{"compound": "cubic Laves phase NaPt2", "system": "substitutional strontium on the sodium site, site fraction 1/8", "method": "revTPSS", "remark": "doubtful: it includes the strain energy of another functional's geometry", "substitution energy [eV]": -2.19}
{"compound": "Sn3S2Se4", "space_group": "P3m1", "system": "substitutional niobium on the tin site (site 2 of 3), site fraction 1/12", "method": "PET-MAD-S 1.6+D3(BJ) (machine-learned potential)", "substitution energy [eV]": -1.50}
{"compound": "Si2GeN4", "space_group": "P21/m", "system": "substitutional carbon on the nitrogen site (site 3 of 4), site fraction 1/16", "method": "PBE+D3(BJ)", "remark": "doubtful: it includes the strain energy of another functional's geometry", "substitution energy [eV]": 3.34}
{"compound": "YAlO3 (yttrium monoaluminate)", "space_group": "Imma", "system": "substitutional lanthanum on the yttrium site, site fraction 1/8", "method": "DFT-r2SCAN", "substitution energy [eV]": 0.23}
{"compound": "HfCoNiSi2", "space_group": "C2/m", "system": "substitutional gallium on the silicon site (next to 3 Co, 1 Ni and 1 Si), site fraction 1/12", "method": "r2SCAN+SOC", "remark": "doubtful: it includes the strain energy of another functional's geometry", "substitution energy [eV]": 1.08}
{"compound": "TaNbWP3", "space_group": "P3m1", "system": "substitutional lead on the tantalum site, site fraction 1/4", "method": "optB86b-vdW", "remark": "doubtful: it includes the strain energy of another functional's geometry", "substitution energy [eV]": 5.71}
{"compound": "Ge2Si", "space_group": "P-1", "system": "substitutional tin on the germanium site (site 3 of 4), site fraction 1/16", "method": "AM05", "remark": "doubtful", "substitution energy [eV]": 0.38}
{"compound": "WMoSi4", "space_group": "P2", "system": "Nb substituting for W (site 2 of 3), 1 in 6", "method": "SevenNet-0+D3(BJ) (machine-learned potential)", "substitution energy [eV]": -0.52}
{"compound": "MgCd2ZnS4", "space_group": "P3m1", "system": "substitutional gallium on the zinc site, site fraction 1/4", "method": "MACE-MPA-0 (machine-learned potential)", "substitution energy [eV]": 0.63}
{"compound": "InGa2SbAs2", "space_group": "P3m1", "system": "substitutional iron on the gallium site (next to 1 As and 3 Sb), site fraction 1/8", "method": "PET-OMat-S (machine-learned potential)", "substitution energy [eV]": 1.71}
{"compound": "Al3PSb2", "space_group": "I-4m2", "system": "Ge substituting for P, 1 in 5", "method": "PBE+D3", "remark": "doubtful: it includes the strain energy of another functional's geometry", "substitution energy [eV]": 1.55}
{"compound": "PbSnPCl", "space_group": "R3m", "system": "substitutional sulfur on the phosphorus site, site fraction 1/7", "method": "DFT-PBEsol", "substitution energy [eV]": -0.51}
{"compound": "In2CS", "space_group": "R3m", "system": "substitutional silicon on the indium site (4-fold site), site fraction 1/26", "method": "DFT-PBE", "remark": "doubtful", "substitution energy [eV]": 0.22}
{"compound": "FeB-type titanium monoboride", "system": "substitutional carbon on the boron site, site fraction 1/16", "method": "PET-MAD-S 1.6 (machine-learned potential)", "substitution energy [eV]": 0.14}
{"compound": "NiO", "space_group": "R-3m", "system": "Cu substituting for Ni, 1 in 14", "method": "DFT-PBEsol", "substitution energy [eV]": 0.47}
{"compound": "ordered Si0.5Ge0.5", "space_group": "R-3m", "system": "substitutional magnesium on the germanium site, site fraction 1/14", "method": "optB88-vdW", "remark": "doubtful: it includes the strain energy of another functional's geometry", "substitution energy [eV]": 1.28}
{"compound": "ZrTa5C6", "space_group": "P-3m1", "system": "substitutional selenium on the carbon site (site 1 of 3), site fraction 1/24", "method": "DFT-PBEsol", "remark": "doubtful", "substitution energy [eV]": 2.41}
{"compound": "hausmannite (manganomanganic oxide)", "system": "substitutional sulfur on the oxygen site, site fraction 1/16", "method": "RPBE", "remark": "not the ground state; doubtful: it includes the strain energy of another functional's geometry", "substitution energy [eV]": 2.48}
{"compound": "ZrTaNb2N4", "space_group": "P3m1", "system": "substitutional titanium on the tantalum site, site fraction 1/4", "method": "DFT-r2SCAN", "remark": "doubtful: it includes the strain energy of another functional's geometry", "substitution energy [eV]": -1.12}
{"compound": "NbMoS2Se2", "space_group": "P-6m2", "system": "substitutional chromium on the molybdenum site, site fraction 1/4", "method": "rev-vdW-DF2", "substitution energy [eV]": 0.77}
{"compound": "ordered Ge0.25Si0.75", "space_group": "Cmcm", "system": "substitutional phosphorus on the silicon site (next to 1 Ge and 3 Si), site fraction 1/24", "method": "PET-OMat-S (machine-learned potential)", "substitution energy [eV]": 0.14}
{"compound": "Hg3STe2", "space_group": "P3m1", "system": "substitutional gallium on the mercury site (next to 4 Te), site fraction 1/12", "method": "DFT-PBE", "remark": "doubtful: it includes the strain energy of another functional's geometry", "substitution energy [eV]": -0.18}
{"compound": "Cd2SbTaAs4", "space_group": "Pmm2", "system": "substitutional sulfur on the arsenic site (next to 2 Cd and 2 Sb), site fraction 1/16", "method": "rev-vdW-DF2", "remark": "doubtful: it includes the strain energy of another functional's geometry", "substitution energy [eV]": -0.69}
{"compound": "Li2Si", "space_group": "R-3m", "system": "substitutional indium on the silicon site, site fraction 1/8", "method": "DFT-PBEsol", "substitution energy [eV]": 0.36}
{"compound": "Sc3Ta3Cd2", "space_group": "P-4m2", "system": "substitutional zirconium on the tantalum site (next to 4 Cd, 4 Sc and 4 Ta), site fraction 1/12", "method": "PET-MAD-S 1.6 (machine-learned potential)", "substitution energy [eV]": -0.22}
{"compound": "gamma-dinickel orthosilicate", "system": "substitutional gallium on the silicon site, site fraction 1/4", "method": "MS2", "remark": "doubtful: it includes the strain energy of another functional's geometry", "substitution energy [eV]": 3.25}
{"compound": "CuPt-ordered Ga0.5Al0.5As", "system": "substitutional zinc on the gallium site, site fraction 1/7", "method": "PET-OMAD-S (machine-learned potential)", "substitution energy [eV]": 0.59}
{"compound": "TaNbCN", "space_group": "R3m", "system": "substitutional tungsten on the niobium site, site fraction 1/7", "method": "DFT-PBEsol", "substitution energy [eV]": 1.93}
{"compound": "LiMnO2 (lithium manganese dioxide)", "space_group": "P2/c", "system": "substitutional tin on the manganese site, site fraction 1/8", "method": "DFT-PBEsol", "substitution energy [eV]": 1.97}
{"compound": "ordered Ta0.5Nb0.5C", "space_group": "P1", "system": "substitutional titanium on the niobium site (site 2 of 3), site fraction 1/6", "method": "DFT-PBEsol", "substitution energy [eV]": -0.82}
{"compound": "stishovite (silicon(IV) oxide)", "space_group": "P42/mnm", "system": "substitutional aluminum on the silicon site, site fraction 1/16", "method": "MACE-MPA-0 (machine-learned potential)", "substitution energy [eV]": -0.05}
{"compound": "TiNbC2", "space_group": "R-3m", "system": "substitutional phosphorus on the carbon site, site fraction 1/14", "method": "WC", "remark": "doubtful: it includes the strain energy of another functional's geometry", "substitution energy [eV]": 1.20}